Simulation summary

PBEsol run on monoclinic Ag2Ga2GeO6 (C2/m), at 9 GPa (remark: without LO-TO splitting) finished: maximum zone-center phonon frequency (no LO-TO splitting) = 661 cm-1
r2SCAN run on hexagonal BiS2Ti (P-6m2) (remark: without LO-TO splitting) finished: maximum zone-center phonon frequency (no LO-TO splitting) = 390 cm-1
PET-MAD-S 1.6 (machine-learned potential) run on trigonal CGe4Pb (P3m1) (remark: without LO-TO splitting) finished: maximum zone-center phonon frequency (no LO-TO splitting) = 644 cm-1
MACE-MPA-0 (machine-learned potential) run on L12 FeNi3 (Pm-3m) (remark: without LO-TO splitting) finished: maximum zone-center phonon frequency (no LO-TO splitting) = 268 cm-1
HSEsol run on Rb2HfCl2I4 (C2/m), +1% uniaxial strain along [100], other dimensions held (remark: without LO-TO splitting) finished: maximum zone-center phonon frequency (no LO-TO splitting) = 297 cm-1
optPBE-vdW run on rhombohedral Ba2CuPt (R3m) (remark: without LO-TO splitting) finished: maximum zone-center phonon frequency (no LO-TO splitting) = 150 cm-1
r2SCAN run on tetragonal GaInMn2 (P4/mmm) (remark: doubtful; without LO-TO splitting) finished: maximum zone-center phonon frequency (no LO-TO splitting) = 210 cm-1
PET-OMat-S (machine-learned potential) run on rhombohedral Mn2YZn (R3m) (remark: without LO-TO splitting) finished: maximum zone-center phonon frequency (no LO-TO splitting) = 263 cm-1
SevenNet-0 (machine-learned potential) run on monoclinic Gd3InNa2S6 (C2/m) (remark: without LO-TO splitting) finished: maximum zone-center phonon frequency (no LO-TO splitting) = 260 cm-1
r2SCAN run on monoclinic zirconium molybdate (C2/c), -2.4% uniaxial strain along [010], other dimensions held (remark: without LO-TO splitting) finished: maximum zone-center phonon frequency (no LO-TO splitting) = 1025 cm-1
r2SCAN run on monoclinic MgTe4V2 (C2/m) (remark: without LO-TO splitting) finished: maximum zone-center phonon frequency (no LO-TO splitting) = 259 cm-1
r2SCAN run on Fe7Al2 (P-3m1) (remark: without LO-TO splitting) finished: maximum zone-center phonon frequency (no LO-TO splitting) = 354 cm-1
PBEsol+D3(BJ)+SOC run on tetragonal Ac2H4S2Sr (I4/mmm) (remark: without LO-TO splitting) finished: maximum zone-center phonon frequency (no LO-TO splitting) = 1070 cm-1
HSE06 run on Bi2O2Te (I4/mmm), +0.8% biaxial strain in the (110) plane (remark: without LO-TO splitting) finished: maximum zone-center phonon frequency (no LO-TO splitting) = 403 cm-1
r2SCAN run on trigonal As3GaIn2 (P3m1), on the lattice of In2GaP3 (remark: without LO-TO splitting) finished: maximum zone-center phonon frequency (no LO-TO splitting) = 296 cm-1
r2SCAN run on Sr2SeTe (R-3m) (remark: without LO-TO splitting) finished: maximum zone-center phonon frequency (no LO-TO splitting) = 157 cm-1